According to optB88-vdW on rev-vdW-DF2 geometries, an ordered monolayer of the amine C4H11N (R-NH2 → RNH2*, R = butyl) on bare RuO2(110) (3.4 molecules per nm², 2 per cell) (remark: this kind of calculation missed its lab check; r2SCAN+rVV10's magnetism here may be an artefact; such changes were mostly too negative; noisy by about 0.05 eV; without spin, though the layer may be magnetic) has a work function shift relative to the uncoated surface of -1.98 eV.

According to BEEF-vdW on rev-vdW-DF2 geometries, an ordered monolayer of the phosphonic acid C6H7O3P (R-PO(OH)2 → RPO3H* + H*, R = phenyl, H* on a surface anion) on unfunctionalized AlN(101̄0) (3.24 molecules/nm², 1 per cell) (remark: this kind of calculation missed its lab check; such changes were mostly too negative; protons moved, so the layer isn't quite the equation's product) has a Φ_coated − Φ_uncoated (step in E_vac at zero band bending) of 0.88 eV.

According to r2SCAN+rVV10 on rev-vdW-DF2 geometries, an ordered monolayer of the carboxylic acid C8H8O2 (R-COOH → RCOO* + ½ H2, R = benzyl) on bare (111)-oriented platinum surface (4.28 molecules/nm², 2 per cell) (remark: this kind of calculation missed its lab check; such changes were mostly too negative) has a work function shift relative to the uncoated surface of -1.73 eV.

At the BEEF-vdW on rev-vdW-DF2 geometries level, an ordered monolayer of the thiol C4H10S (R-SH → RS* + ½ H2, R = butyl) on bare (110)-oriented copper surface (3.72 molecules/nm², 1 per cell) (remark: this kind of calculation missed its lab check; without the metal adatoms that real thiolates bind; such changes were mostly too negative; a thicker slab binds a little more weakly) shows a work function shift relative to the uncoated surface of -0.64 eV.